DFT results

decomposition of *Ir(CH2CHCH2)3 to *Ir(CH2CHCH2)2 and *CH2CHCH2 on CO-modified Ir(111) (CO coverage 5.6 nm⁻²), slab cell with a surface area of 1.61 nm² by optB88-vdW//rev-vdW-DF2 (remark: the same calculation in rev-vdW-DF2 missed its lab check on clean surfaces' barriers; the barrier may be too high, as the path starts above the reactants' lowest state; no saddle was found on the path; it binds differently on the clean surface; the clean surface's value is doubtful) => coverage-induced shift of the proposed path's energy maximum (vs. clean surface, gas-phase reference) 0.38 eV
SiH2I2* → SiH2I* + I* on Si-terminated C54-TiSi2(111) with 10.3 Cl/nm² preadsorbed, slab cell with a surface area of 1.36 nm² by RPBE//rev-vdW-DF2 (remark: the layer has a lower arrangement that the search missed; the barrier may be too high, as the path starts above the reactants' lowest state; the surface itself rearranges; counts from the reactant's rearranged layer; the top may be too high, as its layer is in a higher form than the reactant's; may include a further rebuilding of the surface; the clean surface was searched harder than the layer; no saddle was found on the path; it binds differently on the clean surface) => coverage-induced shift of the proposed path's energy maximum (vs. clean surface, gas-phase reference) 2.80 eV
surface reaction Mo((CH3)3CN)2Cl2(a) → Mo((CH3)3CN)2Cl(a) + Cl(a) on Mo(110) with a preadsorbed B density of 24.0 nm⁻², slab cell with a surface area of 1.75 nm² by optB88-vdW//rev-vdW-DF2 (remark: the same calculation in rev-vdW-DF2 missed its lab check on clean surfaces' barriers; the barrier may be far too high, as the path may not begin at the reactant's lowest pose; the search may have missed a lower arrangement of the layer; no saddle was found on the path; the clean surface's value is doubtful) => coverage-induced shift of the proposed path's energy maximum (vs. clean surface, gas-phase reference) 2.87 eV